Computed values

| formula | case | theory | remark | (-3/-4) CTL above the VBM [eV] |
|---|---|---|---|---|
| antimonselite (antimony selenide) | Mo at an interstitial site | G₀W₀@r2SCAN + r2SCAN+rVV10 relaxation energies | a lower state may be missing; less sure for a partly filled d or f shell; a charge may not be stable; not converged with the cell's size; not checked against measurements | 1.21 |